BiPd$_{2}$ (Cmc2$_{1}$), (110) face, 10.1 Å thick film
functional: HSE06
density of states within about 0.2 eV of the Fermi energy: 0.422 states/eV per atom

Y$_{3}$PSb$_{2}$ (I4/mmm)
functional: r2SCAN-L
density of states within about 0.2 eV of the Fermi energy: 0.104 states/eV per atom

Ni3Ti-type Pt$_{3}$Ti, (0001) face, 4.5 Å thick film
functional: GGA-PBEsol
density of states within about 0.2 eV of the Fermi energy: 1.222 states/eV per atom

Cr3N2, (0001) film, about 7 Å thick, with O for the outermost N
functional: BLYP
density of states within about 0.2 eV of the Fermi energy: 1.042 states/eV per atom